Computed values

LaPd5 [P6/mmm] by GGA-PBEsol => density of states within about 0.4 eV of the Fermi level 0.718 states/eV per atom
Hf$_{2}$Zr$_{3}$Al [R32, rhombohedral] by GGA-PBE => density of states within about 0.4 eV of the Fermi level 0.915 states/eV per atom
ordered PtS$_{0.5}$Se$_{1.5}$ [P3m1, trigonal], Cl-for-Se substitution (site 1 of 6), site fraction 1/18 by GFN1-xTB (tight binding) => density of states within about 0.4 eV of the Fermi level 0.331 states/eV per atom
Ta$_{2}$NbC$_{3}$ [I4/mmm, tetragonal] by GGA-PBEsol => density of states within about 0.4 eV of the Fermi level 0.306 states/eV per atom
NiCoPd$_{6}$ [P4/mmm, tetragonal] by LDA (VWN) => density of states within about 0.4 eV of the Fermi level 1.503 states/eV per atom, spin polarisation near the Fermi level -44.26 %, largest spin moment on one atom 2.031 μB
RuNiAl2 [P4/mmm], Ir substituting for Ru, 1 in 8 by WC => density of states within about 0.4 eV of the Fermi level 0.339 states/eV per atom
AgPd2AuSn2 [P-3m1], Hg substituting for Au, 1 in 6 by GGA-PBEsol => density of states within about 0.4 eV of the Fermi level 0.307 states/eV per atom
Ga4PbSi [R3m], Sn substituting for Ga (site 3 of 4), 25% Sn by GGA-PBE => density of states within about 0.4 eV of the Fermi level 0.462 states/eV per atom
Fe$_{3}$CoPt$_{5}$Ni$_{3}$ [P2/m, monoclinic] by vdW-DF-cx => density of states within about 0.4 eV of the Fermi level 0.914 states/eV per atom, spin polarisation near the Fermi level -44.99 %, largest spin moment on one atom 3.124 μB
WMoSi4 [Cmme], neutral W vacancy, 36-atom cell by r²SCAN => density of states within about 0.4 eV of the Fermi level 0.125 states/eV per atom
RuCu$_{2}$Al$_{6}$ [P$\bar{3}$m1, trigonal], Fe-for-Ru substitution, site fraction 1/4 by GGA-PBE => density of states within about 0.4 eV of the Fermi level 0.424 states/eV per atom, spin polarisation near the Fermi level -7.97 %, net spin moment of the cell 1.302 μB, largest spin moment on one atom 0.962 μB
K$_{2}$ZrWO$_{6}$ [P4/mmm, tetragonal], Sb-for-Zr substitution, site fraction 1/4 by GGA-PBE => density of states within about 0.4 eV of the Fermi level 0.030 states/eV per atom
niobium diarsenide (NbAs$_{2}$) [I4/mmm, tetragonal], Ti-for-Nb substitution, 20% Ti-doped by DFT-LDA => density of states within about 0.4 eV of the Fermi level 0.506 states/eV per atom
PdNi$_{3}$ [P4/mmm, tetragonal] by r²SCAN => density of states within about 0.4 eV of the Fermi level 1.238 states/eV per atom, largest spin moment on one atom 0.918 μB
Cu$_{2}$Al$_{3}$ [P$\bar{1}$, triclinic], neutral antisite Al on the Cu sublattice, supercell of 35 atoms by r²SCAN => density of states within about 0.4 eV of the Fermi level 0.287 states/eV per atom
IrCoNiAl$_{3}$ [P4mm, tetragonal] by r²SCAN => density of states within about 0.4 eV of the Fermi level 0.300 states/eV per atom, spin polarisation near the Fermi level 20.30 %, largest spin moment on one atom 0.781 μB
TaMoS3Te [P3m1], neutral Ta vacancy, 24-atom cell by PBE+D3(BJ) => density of states within about 0.4 eV of the Fermi level 0.384 states/eV per atom
Hf$_{3}$C$_{2}$N [I4/mmm, tetragonal], Nb-for-Hf substitution (next to 2 C and 4 N), site fraction 1/15 by GGA-PBE => density of states within about 0.4 eV of the Fermi level 0.202 states/eV per atom
CuAl$_{7}$ [P2/m, monoclinic] by DFT-LDA => density of states within about 0.4 eV of the Fermi level 0.384 states/eV per atom
MoAl12 [Im-3], neutral Mo-on-Al antisite, 26-atom cell by DFT-LDA => density of states within about 0.4 eV of the Fermi level 0.393 states/eV per atom
Ta2W2MoN5 [P3m1] by BLYP => density of states within about 0.4 eV of the Fermi level 0.416 states/eV per atom
Pt2Al3 [P-3m1], under -0.8% of biaxial strain in the (0001) plane by vdW-DF-cx => density of states within about 0.4 eV of the Fermi level 0.185 states/eV per atom
Ti5Te4 [I4/m] by GGA-PBEsol => density of states within about 0.4 eV of the Fermi level 0.805 states/eV per atom
InGa$_{6}$As$_{2}$Sb$_{5}$ [R3m, rhombohedral], neutral antisite As on the Sb sublattice (site 2 of 5), supercell of 42 atoms by r²SCAN => density of states within about 0.4 eV of the Fermi level 0.041 states/eV per atom
ordered Si$_{0.5}$Ge$_{0.25}$Sn$_{0.25}$ [P3m1, trigonal], In-for-Si substitution (next to 1 Ge and 3 Sn), 25% In-doped by r²SCAN => density of states within about 0.4 eV of the Fermi level 0.149 states/eV per atom
MnSb$_{2}$Se$_{4}$ [P$\bar{1}$, triclinic], neutral vacant Se site (site 4 of 4), supercell of 28 atoms by DFT-LDA (remark: not the ground state) => density of states within about 0.4 eV of the Fermi level 0.194 states/eV per atom, net spin moment of the cell 19.72 μB, largest spin moment on one atom 4.617 μB
ordered Zr$_{0.5}$Ti$_{0.5}$C [R$\bar{3}$m, rhombohedral], neutral antisite Ti on the Zr sublattice, supercell of 28 atoms by GGA-PBE => density of states within about 0.4 eV of the Fermi level 0.171 states/eV per atom
TiMoAl$_{10}$ [P312, trigonal], Zn-for-Al substitution (site 4 of 5), site fraction 1/30 by GGA-PBEsol (remark: doubtful) => density of states within about 0.4 eV of the Fermi level 0.526 states/eV per atom
HgBa2CuO4 [P4/mmm], Ag substituting for Hg, 1 in 4 by DFT-LDA => density of states within about 0.4 eV of the Fermi level 0.171 states/eV per atom
ordered Sn$_{0.1}$Ge$_{0.9}$ [Cm, monoclinic], Si-for-Ge substitution (site 8 of 9), site fraction 1/27 by GGA-PBE => density of states within about 0.4 eV of the Fermi level 0.061 states/eV per atom
Hf5C2N3 [C2/m] by r²SCAN => density of states within about 0.4 eV of the Fermi level 0.210 states/eV per atom
WTaSe3Te [P3m1], Sb substituting for W, 1 in 4 by rev-vdW-DF2 => density of states within about 0.4 eV of the Fermi level 0.582 states/eV per atom